Computed values

Calculations on the Hf vacancy (V_Hf) in ferroelectric orthorhombic HfO₂ (charge -1, spin 1/2, about C1 symmetry, nucleus: Hf with 7 O at 2.02 to 2.40 Å, 2.4 Å from the atom with the most spin) with HSE06 (remark: the state is in doubt; the electron may be partly the host's own; the isotropic part lacks core polarization) yield an isotropic component of the ¹⁷⁷Hf hyperfine tensor of -3.82 MHz and a ¹⁷⁷Hf dipolar HFC A_dip (A∥ = A_iso + 2A_dip) of 1.19 MHz.